{"compound": "hexagonal TaMoS4", "space_group": "P-6m2", "system": "As dopant on a S site (next to 3 Ta), sublattice concentration 1/16", "method": "SevenNet-0 (machine-learned potential)", "remark": "doubtful: it includes the strain energy of another functional's geometry", "substitutional energy [eV]": 1.35}
{"compound": "Mg3Sn", "space_group": "P63/mmc", "system": "(0001) surface, 10.3 Å film", "method": "DFT-LDA", "mean distance to the closest neighbouring atom [Å]": 3.058, "geometric slab thickness excluding atomic radii [Å]": 7.734, "closest atom–atom distance [Å]": 3.045}
{"compound": "Na6O2BrCl", "space_group": "Fm-3m", "system": "Se substituting for Cl, 1 in 4", "method": "r2SCAN meta-GGA", "total spin magnetic moment of the cell [μB]": 1, "maximum local spin moment [μB]": 0.137}
{"compound": "tetragonal thallium indium telluride", "space_group": "I4/mcm", "method": "DFT (PBEsol)", "E_f [eV per atom]": -0.32}
{"compound": "(1 0 0)-oriented monoclinic W3Ge2Si4 surface", "space_group": "C2/m", "system": "11.8 Å thick film", "method": "DFT-LDA", "average DOS within approximately ±0.2 eV of the Fermi level [states/eV per atom]": 0.418}
{"compound": "TiCrC2", "space_group": "R-3m", "system": "(11-20) surface, 7.3 Å film", "method": "DFT (PBEsol)", "remark": "doubtful", "average DOS within approximately ±0.2 eV of the Fermi level [states/eV per atom]": 0.564}
{"compound": "(1 0 0)-oriented monoclinic WMoGe2Si2 surface", "space_group": "C2/m", "system": "8.0 Å thick film", "method": "DFT (PBEsol)", "average DOS within approximately ±0.2 eV of the Fermi level [states/eV per atom]": 0.649}
{"compound": "YInScAlN4", "space_group": "P2/m", "method": "DFT (PBE)", "low-frequency dielectric constant": 44.0}
{"compound": "rhombohedral In3Al2P2As3", "space_group": "R3m", "method": "DFT (PBEsol)", "E_f [eV per atom]": -0.30}
{"compound": "rhombohedral AgCu3O2", "space_group": "R-3m", "method": "PBEsol+U+D3", "C13 [GPa]": 112.0, "C33 [GPa]": 171.4, "C44 [GPa]": 3.16, "νH": 0.467, "longitudinal acoustic velocity (polycrystalline average) [km s⁻¹]": 4.020, "transverse sound velocity vt of the polycrystalline aggregate [km s⁻¹]": 1.001}
{"compound": "tetragonal FeNi2GaN", "space_group": "P4/mmm", "method": "DFT (PBE)", "average DOS within approximately ±0.4 eV of the Fermi level [states/eV per atom]": 0.452, "spin polarization near the Fermi level [%]": -3.13, "maximum local spin moment [μB]": 1.849}
{"compound": "monoclinic TiSnSe4", "space_group": "C2/m", "system": "sheet, number of layers: 2", "method": "DFT-LDA", "vacuum work function [eV]": 5.94}
{"compound": "Ta3CrSe8", "system": "sheet", "method": "DFT-LDA", "average DOS within approximately ±0.4 eV of the Fermi level [states/eV per atom]": 0.374, "spin polarization near the Fermi level [%]": -10.04, "maximum local spin moment [μB]": 1.584}
{"compound": "(1 0 0)-oriented polar orthorhombic hafnium(IV) oxide surface", "space_group": "Pca21", "system": "10.5 Å thick film", "method": "PET-MAD-S 1.6 (machine-learned potential)", "γ_surf [J/m^2]": 1.52}
{"compound": "orthorhombic InGaAlAs3", "space_group": "Pmm2", "system": "Sn dopant on an Al site, sublattice concentration 1/4", "method": "DFT (PBE)", "remark": "doubtful: it includes the strain energy of another functional's geometry", "substitutional energy [eV]": 1.32}
{"compound": "(1 0 0)-oriented orthorhombic SnSi3 surface", "space_group": "Pmma", "system": "8.0-Å-thick slab passivated with hydrogen", "method": "DFT (PBE)", "slab thickness between the outermost non-H nuclei [Å]": 6.474, "shortest distance between non-H atoms [Å]": 2.359}
{"compound": "SnO2", "space_group": "P6422", "method": "r2SCAN meta-GGA", "electron band mass [m_0]": 0.36, "measured": "SnO2 (P42/mnm): electron mass = 0.3 m_e (density-of-states)"}
{"compound": "(0 0 1)-oriented orthorhombic Ti2CrSi6 surface", "space_group": "C222", "system": "12.9 Å thick film", "method": "DFT (PBE)", "remark": "doubtful", "vacuum work function [eV]": 3.58}
{"compound": "rhombohedral MnBiSbTe4", "space_group": "R3m", "system": "sheet, number of layers: 2", "method": "PBE+D3(BJ)", "theoretical energy band gap [eV]": 0.30}
{"compound": "SnSi2", "space_group": "I4/mmm", "system": "neutral Sn vacancy, 27-atom cell", "method": "DFT (PBEsol)", "remark": "doubtful", "average DOS within approximately ±0.4 eV of the Fermi level [states/eV per atom]": 0.499}
{"compound": "AlTaO4", "space_group": "I41md", "system": "(110) surface, 4.6 Å film", "method": "LAK", "electron affinity [eV]": 3.98}
{"compound": "1T-TiSe2", "space_group": "P-3m1", "system": "sheet, 1 layer", "method": "DFT (PBE)", "average DOS within approximately ±0.2 eV of the Fermi level [states/eV per atom]": 0.305}
{"compound": "Bi2O2Se", "space_group": "I4/mmm", "method": "HSE06+D3(BJ)", "theoretical maximum bandgap in the neighbourhood of the Fermi energy [eV]": 1.144, "theoretical ε(lowest unoccupied) − ε(highest occupied) [eV]": 1.144}
{"compound": "tetragonal Na2Li4CdCl8", "space_group": "I4/mmm", "system": "neutral interstitial F, relative to the pure elements, supercell of 30 atoms", "method": "PBE+D3", "remark": "doubtful: it includes the strain energy of another functional's geometry", "defect formation energy [eV]": -0.84}